hexagonal LaBr3 [P63/m], (10-10) surface; r2SCAN+rVV10; surface energy γ: 0.23 J m⁻²
GaAuZr [P-6m2, #187]; DFT-r2SCAN; enthalpy of formation: -0.68 eV atom⁻¹
RhNi2Ti [P4/mmm, #123], V_Ti^0; r2SCAN with the RPA's correction; RPA-corrected titanium vacancy formation energy: 3.85 eV
K3TaNb2O9 [Cmm2]; DFT-HSE06; calculated smallest direct band-gap energy E_g,dir: 3.45 eV; calculated E_g^SOC: 3.08 eV
Mo8Be2Li5Si14N32 [P-3m1, #164]; r2SCAN+rVV10; magnetization M: 0.00 μ_B/atom
Hf5Lu7K6CsO24 [C2/m, #12]; DFT-r2SCAN; B_0: 58 GPa
GaPt5Hf [P4/mmm, #123]; DFT-r2SCAN; B_0: 216 GPa
orthorhombic bismuth tungsten oxide(131) slab [Pca21, #29]; DFT-r2SCAN; surface energy γ: 0.61 J m⁻²
Mg16Sb8N23F [P1]; r2SCANh; cell volume per atom: 13.5 Å³/atom
Bi2Na6O(112) slab [C2/c, #15]; r2SCAN+rVV10; surface energy γ: 0.45 J m⁻²
Mo4UAl3O20 [P-1, #2]; r2SCAN+U; enthalpy of formation: -2.38 eV atom⁻¹
Ta5P4 [I4/m], interstitial He; DFT-r2SCAN; change in total magnetic moment of the cell on adding one He atom: 0.00 Bohr magnetons